DFT results

* O interstitial (O_i) near the interface, m-HfO2(001) on a-SiO2, 2.2 Å into the monoclinic HfO2 from interface 1, bonded to 2 Hf + 1 O at charge +2, bonded to 2 Hf + 1 Si at charge -2: r2SCAN (remark: one site in one model; the defect moves or rebonds away from this site; its depth differs with its charge; the same calculation in HSE06 missed its lab check) transition level above valence band of monoclinic HfO2 (+1/0) 1.11 eV